At the LDA level, a V_Te^{×} center (site 4 of 6) in a sheet of BiIn3Te6 (40-atom cell, from the pure elements) (remark: doubtful: it includes the strain energy of another functional's geometry) shows a formation energy of 1.2 eV.

At the rev-vdW-DF2 level, an In_Hf^{×} center in Hf2Zr2Co2In5 [P2/m, No. 10] (33-atom cell, from the pure elements) (remark: doubtful: it includes the strain energy of another functional's geometry) shows a formation energy of 1.4 eV.